stillwellite-type CaBPO$_{5}$ / hybrid DFT (HSE06) / calculated VBM–CBM gap: 7.38 eV
As$_{2}$TeSe$_{2}$ (#14) / hybrid DFT (HSE06) / calculated VBM–CBM gap: 1.64 eV; vs experimental value: As2TeSe2 (amorphous): optical gap 1.01 eV (optical absorption edge)
BaCd2(PO4)2 (R-3) / hybrid DFT (HSE06) / calculated VBM–CBM gap: 4.47 eV
La5Cu6 (Cmmm) / DFT (r2SCAN) / calculated VBM–CBM gap: 0.00 eV